Simulation summary

Bi$_{2}$ClDyO$_{4}$ (P4/mmm), at 600 K by r2SCAN meta-GGA => frequency at 50% cumulative lattice thermal conductivity for 100 nm grains 69 cm⁻¹, frequency at 90% cumulative lattice thermal conductivity for 100 nm grains 342 cm⁻¹
CCaO$_{5}$Te (Pbca), at 600 K by r2SCAN meta-GGA => frequency at 50% cumulative lattice thermal conductivity for 100 nm grains 47 cm⁻¹, frequency at 90% cumulative lattice thermal conductivity for 100 nm grains 193 cm⁻¹